{"compound": "rock-salt thulium bismuthide", "method": "DFT-r2SCAN", "highest phonon energy [meV]": 17}
{"compound": "BiIn3Te2", "space_group": "I4/mmm", "method": "PBEsol + SOC", "highest phonon energy [meV]": 16}
{"compound": "chalcopyrite copper gallium sulfide", "system": "p-type carriers", "method": "PBEsol on HSE06 bands + SOC", "highest phonon energy [meV]": 48}
{"compound": "W3Mo", "space_group": "I4/mmm", "method": "DFT-r2SCAN", "highest phonon energy [meV]": 32}
{"compound": "La4Sb3", "space_group": "I-43d", "method": "PBEsol + SOC", "highest phonon energy [meV]": 18}
{"compound": "ScAu2In", "space_group": "Fm-3m", "method": "DFT-r2SCAN", "highest phonon energy [meV]": 25}
{"compound": "Sc3SnB", "space_group": "Pm-3m", "method": "PBEsol + SOC", "highest phonon energy [meV]": 71}
{"compound": "Sc3P2Te", "space_group": "P63/mmc", "method": "DFT-r2SCAN", "highest phonon energy [meV]": 44}
{"compound": "zirconium dodecaboride", "space_group": "Fm-3m", "method": "DFT-r2SCAN", "highest phonon energy [meV]": 140}
{"compound": "ζ-Fe2N-type ditungsten carbide", "method": "DFT-r2SCAN", "highest phonon energy [meV]": 91}
{"compound": "ordered MgTe0.75Se0.25", "space_group": "P-4m2", "system": "p-type carriers", "method": "PBEsol on HSE06 bands + SOC", "highest phonon energy [meV]": 38}
{"compound": "MgCuSn", "space_group": "F-43m", "method": "PBEsol + SOC", "highest phonon energy [meV]": 31}